DFT results

compound	symmetry	system	measured	theory	remark	result
(11-20) HfZrC surface	P3m1	4.9 Å film	-	r²SCAN	-	work function φ 3.20 eV
(110) Sr2AgZn surface	P4/mmm	10.9 Å film	-	SevenNet-l3i5 (machine-learned potential)	-	surface formation energy 0.28 J m⁻²
Ba2ZnWO6	Fm-3m	Ta substituting for W, 1 in 4	-	LDA	-	largest atomic spin magnetic moment 0.055 μ_B
(100) Mg4RhNi surface	I422	12.4 Å film	-	LDA	-	work function φ 3.62 eV
Pb6S2SeTe3	C2/m	neutral missing S atom, 36-atom cell, from the pure elements	-	PET-MAD-S 1.6 (machine-learned potential)	-	E_f 2.48 eV
(100) BaAg2Zn2 surface	I4/mmm	9.4 Å film	-	r²SCAN	-	density of states within about 0.2 eV of the Fermi energy 0.433 states/eV per atom
VZn2Ga	P4/mmm	-	-	PET-OMat-S (machine-learned potential)	-	modulus of rigidity (Hill average) 64.82 GPa; Hill-averaged Young's modulus 163.2 GPa; c11 190.0 GPa; c12 90.65 GPa; c13 70.85 GPa; c33 173.2 GPa
(010) SrY2Ni4Ga2 surface	C2/m	4.1 Å film	-	r²SCAN	-	work function φ 2.69 eV
(110) MnCo4 surface	I4/m	3.9 Å film	-	r²SCAN+rVV10	-	work function φ 4.76 eV
(010) TiSi surface	Cmcm	18.6 Å film	-	PBEsol	-	surface formation energy 2.17 J m⁻²
(010) Sr2FeTaO6 surface	P2_1/c	8.4 Å film	-	HSE06	not the ground state	net magnetization 0.50 μ_B/atom
(10-10) Ca3PdAl3Ge2 surface	P-62m	18.0 Å film	-	r²SCAN+SOC	doubtful: it includes the strain energy of another functional's geometry	surface formation energy 1.10 J m⁻²
Ti6InBi	Pm-3	neutral Ti-on-In antisite, 32-atom cell, from the pure elements	-	PET-OMat-S (machine-learned potential)	-	E_f 0.42 eV
Cu2ZnSiS4	Pmn2_1	Sc-on-Zn substitution, 1 in 4	-	HSE06	-	a-axis length 7.487 Å; cell length b 6.469 Å; unit cell dimension c 6.161 Å; average distance from the dopant site to its 4 nearest neighbors 2.530 Å; volumetric strain based on volume per atom 1.771 %
NaRhF6	Fm-3m	O-on-F substitution, 4.17% O	-	LDA	doubtful: the average over energy may be far from the value at the Fermi level itself, and can even change the other way	density of states within about 0.4 eV of the Fermi energy 0.551 states/eV per atom
Mg2CrMn3S8	R-3m	-	-	HISS	-	largest atomic spin magnetic moment 2.955 μ_B
Heusler LiNi2Ge	-	Cu-on-Ni substitution, 1 in 16	-	r²SCAN-L	-	density of states within about 0.4 eV of the Fermi energy 0.572 states/eV per atom
(100) Ta3Mo5 surface	I4/mmm	11.2 Å film	-	vdW-DF2	doubtful	density of states within about 0.2 eV of the Fermi energy 0.774 states/eV per atom
Pt2SSe3	Pm	2D sheet, 1 layer	-	rVV10	doubtful	electron affinity 4.79 eV
HfZrTaTe6	Cm	-	-	HSE06+D3(BJ)	-	density of states within about 0.4 eV of the Fermi energy 0.354 states/eV per atom
NiAs-type MgSe	-	neutral missing Se atom, 36-atom cell	undoped MgSe (zinc blende, F-43m): band gap = 4.05 eV (300 K)	HSE06	-	theoretical largest eigenvalue gap in the neighborhood of the Fermi level 1.583 eV; theoretical ε(lowest unoccupied) − ε(highest occupied) 1.583 eV
CsInBr3	P-1	S-on-Br substitution (site 1 of 3), 1 in 18	-	vdW-DF-cx	-	net magnetic moment of the simulation cell (spin only) 1 μ_B; largest atomic spin magnetic moment 0.444 μ_B
RbFeO6I	P312	(11-20) surface, 10.1 Å film	-	HSE06	-	largest atomic spin magnetic moment 3.394 μ_B
KScSe2	R3m	-	-	HSE06	-	theoretical lowest direct bandgap 3.067 eV